First-principles data

PBE run on tantalum tetratelluride (TaTe4) (P4/mcc) finished: bulk modulus K = 33 GPa
MACE-MPA-0 (machine-learned potential) run on Mg2Zn3O5 (R3m) finished: bulk modulus K = 124 GPa